DFT results

half-Heusler ZrCoBi, electrons as charge carriers by PBEsol on HSE06 bands + spin-orbit coupling (remark: The mobility isn't shown to be converged with the carriers' mesh of wavevectors; The power factor isn't converged with the carriers' mesh of wavevectors) -> band-edge effective density of states at T = 300 K 16 ×10¹⁹ per cm³, modelled thermoelectric power at 1 × 10¹⁸ carriers/cm³ and 300 K -580 uV/K, highest model-predicted power factor (PF) at 300 K 34 μW/(cm K²), ε∞ 17.8, static dielectric constant 27.6, energy of the highest-frequency phonon mode 33 meV
Cs₂UO₄ (#139), at 300 kelvin by r2SCAN meta-GGA -> cubic-to-harmonic force ratio in percent at classical thermal displacements 18, percent 4-phonon contribution to τ⁻¹ of heat-carrying phonons 11, wave-like tunneling share of κL in percent 4
Rb₂MgH₄ (#62) by HSE06 hybrid DFT -> ε∞ 2.67, refractive index n 1.63, birefringence 0.011, normal-incidence reflectance below the band gap 0.058, high-frequency polarizability α∞ 12.2 Å³ per formula unit
MgB₂O₄ (#15), at 600 kelvin by r2SCAN meta-GGA -> frequency below which phonons contribute 50% of κL in 100 nm grains 192 cm⁻¹, frequency below which phonons contribute 90% of κL in 100 nm grains 668 cm⁻¹
AgAuGa₂O₄ (#187), at 300 kelvin by r2SCAN meta-GGA -> frequency below which phonons contribute 50% of κL in 100 nm grains 105 cm⁻¹, frequency below which phonons contribute 90% of κL in 100 nm grains 265 cm⁻¹
Na₂SrMg(PO₄)₂ (#15) by r2SCAN meta-GGA (remark: without LO-TO splitting) -> ω_max(Γ) 1175 cm⁻¹
CuMg2TeO6 (P1) by r2SCAN and HSE06 -> max. thickness-shear k² 15.8 %, maximum effective transverse piezoelectric coefficient e31,f 1.40 C/m2, largest energy harvesting figure of merit e31,f²/ε 17.6 GPa
C₂H₇GdO₈S (#2) by r2SCAN+rVV10 -> vibrational free energy at 50 K 177 meV atom⁻¹, vibrational free energy at 100 K 176 meV atom⁻¹, vibrational free energy at 200 K 169 meV atom⁻¹, vibrational free energy at 298 K 158 meV atom⁻¹, vibrational free energy at 600 K 99 meV atom⁻¹, vibrational free energy at 1000 K -22 meV atom⁻¹
Ba₂PtSe (#166), at 600 kelvin by r2SCAN+rVV10 -> κL along a 1.4 W m⁻¹ K⁻¹, lattice thermal conductivity κl in the b direction 1.4 W m⁻¹ K⁻¹, phonon thermal conductivity parallel to c 1.4 W m⁻¹ K⁻¹
BiCuMo₂O₈ (#1), p-type carriers by r2SCAN + spin-orbit coupling (remark: The undoped crystal's own electrons and holes change the coefficient by 10 μV/K or more up to 10¹⁸ per cm³ at 600 K and up to 10²⁰ at 900 K, and the second set's often at heavier doping and lower temperature too. Those values, of which some even have their sign reversed, hang on the gap, and on giving electrons and holes the same relaxation time. r2SCAN usually makes a gap too narrow. HSE06 gives these bands a gap of 1.65 eV; The holes are so heavy that they may hop rather than move in bands, which the calculation assumes) -> thermoelectric power (TEP) at 300 K with doping of 1e+18 per cubic centimetre 727 uV/K, thermoelectric power (TEP) at 300 K with doping of 1e+19 per cubic centimetre 529 uV/K, thermoelectric power (TEP) at 300 K with doping of 1e+20 per cubic centimetre 330 uV/K, thermoelectric power (TEP) at 300 K with doping of 1e+21 per cubic centimetre 134 uV/K
AgCuZnF6 (P-31c) by r2SCAN and HSE06 -> ε∞ 5.99, ε_ion 6.23, refractive index n 2.45, birefringence 0.180, normal-incidence reflectance below the band gap 0.176, high-frequency polarizability α∞ 17.3 Å³ per formula unit
Gd5Lu3O12 (I212121), at 600 K by r2SCAN meta-GGA -> cubic-to-harmonic force ratio in percent at classical thermal displacements 21, percent 4-phonon contribution to τ⁻¹ of heat-carrying phonons 5, wave-like tunneling share of κL in percent 17
Cu₂Ga₂Te₃Se (#5) by r2SCAN+rVV10 -> root-mean-square displacement of Cu along one axis at 0 K 0.051 Å, root-mean-square displacement of Ga along one axis at 0 K 0.045 Å, root-mean-square displacement of Te along one axis at 0 K 0.038 Å, root-mean-square displacement of Se along one axis at 0 K 0.042 Å
RuO₄ (#15) by r2SCAN+rVV10 -> volume per atom 14 Å³ per atom
Ga₄GeS₇ (#7) by r2SCAN meta-GGA -> static dielectric constant κ 11
MgCdZn2Se4 (I-42m) by r2SCAN+rVV10 and r2SCAN -> maximum longitudinal piezoelectric modulus e 0.18 C/m2, maximum longitudinal piezoelectric strain coefficient 3.1 pC/N, largest shear component of the piezoelectric strain tensor 6.1 pC/N, magnitude of the hydrostatic piezoelectric coefficient dh 0.0 pC/N, longitudinal g_max 39.0 mV m/N, maximum thickness-mode electromechanical coupling coefficient k_t² 0.4 %
Ba2PrRuO6 (C2/m) by r2SCAN meta-GGA -> root-mean-square displacement of Ba along one axis at 298 K 0.097 Å, root-mean-square displacement of Pr along one axis at 298 K 0.067 Å, root-mean-square displacement of Ru along one axis at 298 K 0.057 Å, root-mean-square displacement of O along one axis at 298 K 0.111 Å
Ba₅SrO₆ (#12), electrons as charge carriers by r2SCAN + spin-orbit coupling -> thermoelectric power (TEP) at 600 K with doping of 1e+18 per cubic centimetre -607 uV/K, thermoelectric power (TEP) at 600 K with doping of 1e+19 per cubic centimetre -409 uV/K, thermoelectric power (TEP) at 600 K with doping of 1e+20 per cubic centimetre -218 uV/K, thermoelectric power (TEP) at 600 K with doping of 1e+21 per cubic centimetre -65 uV/K
Ba₄Te₃S (#47) by r2SCAN+rVV10 -> Psp 0.0 μC/cm2
MgNb2O6 (Pbcn), holes by HSE06 + spin-orbit coupling -> thermoelectric power (TEP) at 300 K with doping of 1e+18 per cubic centimetre 734 uV/K, thermoelectric power (TEP) at 300 K with doping of 1e+19 per cubic centimetre 536 uV/K, thermoelectric power (TEP) at 300 K with doping of 1e+20 per cubic centimetre 342 uV/K, thermoelectric power (TEP) at 300 K with doping of 1e+21 per cubic centimetre 168 uV/K
GeSbP (#6) by r2SCAN+rVV10 and r2SCAN (remark: signs depend on the cell's orientation) -> piezo coefficient d31 -0.9 pC/N, piezo coefficient d32 -2.6 pC/N, piezo coefficient d33 10.6 pC/N, piezo coefficient d35 -2.6 pC/N
Cs₂P₂Se₆ (#71) by r2SCAN+rVV10 -> mean on-site interatomic force constant (IFC) for Cs 30 N/m, mean on-site interatomic force constant (IFC) for P 286 N/m, mean on-site interatomic force constant (IFC) for Se 115 N/m
NH₄Ni(HCO₂)Cl₂ (#15) by r2SCAN+U+rVV10 -> heat of formation -0.9 eV/atom
Ba₂SrIn₂As₄ (#12), at 300 kelvin by r2SCAN+rVV10 -> κL along a 1.3 W m⁻¹ K⁻¹, lattice thermal conductivity κl in the b direction 2.4 W m⁻¹ K⁻¹, phonon thermal conductivity parallel to c 1.2 W m⁻¹ K⁻¹
chalcopyrite CdSnP₂ (#122) by r2SCAN+rVV10 -> ω_max 360 cm⁻¹, frequency of the uppermost LO branch as q → 0 360 cm⁻¹, mean phonon frequency 202 cm⁻¹, Debye temperature θD from the average phonon frequency 387 K, max. phononic bandgap width 94 cm⁻¹, vibrational energy at 0 K 37.5 meV atom⁻¹; vs experiment: Debye temperature 264 K (chalcopyrite)
RuPSe (#14), electrons as charge carriers by r2SCAN + spin-orbit coupling (remark: The undoped crystal's own electrons and holes change the coefficient by 10 μV/K or more up to 10¹⁹ per cm³ at 600 K and up to 10²⁰ at 900 K, and the second set's often at heavier doping and lower temperature too. Those values, of which some even have their sign reversed, hang on the gap, and on giving electrons and holes the same relaxation time. r2SCAN usually makes a gap too narrow. HSE06 gives these bands a gap of 0.81 eV) -> thermoelectric power (TEP) at 900 K with doping of 1e+18 per cubic centimetre 78 uV/K, thermoelectric power (TEP) at 900 K with doping of 1e+19 per cubic centimetre 24 uV/K, thermoelectric power (TEP) at 900 K with doping of 1e+20 per cubic centimetre -250 uV/K, thermoelectric power (TEP) at 900 K with doping of 1e+21 per cubic centimetre -163 uV/K
mitrofanovite Pt₃Te₄ by r2SCAN+rVV10 -> square root of the c-axis mean-square displacement (MSD) of Pt at 298 K 0.084 Å, root-mean-square displacement of platinum perpendicular to the c axis at 298 K 0.070 Å, square root of the c-axis mean-square displacement (MSD) of Te at 298 K 0.087 Å, root-mean-square displacement of tellurium perpendicular to the c axis at 298 K 0.078 Å
CuGaCOCl₄ (#2), electrons as charge carriers by HSE06 + spin-orbit coupling -> (PF/τ)_max (300 K) 11 ×10¹⁰ W/(m K² s), (PF/τ)_max (600 K) 20 ×10¹⁰ W/(m K² s), (PF/τ)_max (900 K) 23 ×10¹⁰ W/(m K² s)
BaCu₂Ge₃O₉·H₂O (#63) by r2SCAN meta-GGA (remark: without LO-TO splitting) -> ω_max(Γ) 3410 cm⁻¹
BiScS3 (R3c), at 300 K by r2SCAN meta-GGA -> lattice thermal conductivity κL of an individual 100 nm crystallite along the a axis 1.5 W m⁻¹ K⁻¹, b-axis lattice thermal conductivity of a single 100 nm grain 1.5 W m⁻¹ K⁻¹, phonon thermal conductivity in the c direction inside one 100 nm grain 1.7 W m⁻¹ K⁻¹
Cu₂MnSnTe₂Se₂ (#5), at 300 kelvin by r2SCAN+rVV10 -> frequency below which phonons contribute 50% of κL in 100 nm grains 41 cm⁻¹, frequency below which phonons contribute 90% of κL in 100 nm grains 89 cm⁻¹
La2Al2GeS8 (Cmc21), at 600 K by r2SCAN meta-GGA -> wavenumber below which vibrational modes carry 50% of the heat current 37 cm⁻¹, wavenumber below which vibrational modes carry 90% of the heat current 128 cm⁻¹